Simulation summary

Within DFT (r2SCAN), AgScSe2 (silver scandium selenide) [Fd-3m, #227] is found to have a mass density of 5.87 g/cc, an energy above the lowest-energy combination of other phases of 39 meV atom⁻¹ and an E_coh of 4.23 eV atom⁻¹. When AgScSe2 (orthorhombic, AgErSe2 type, P212121) is measured, the density is 5.33 g/cm³ (X-ray density).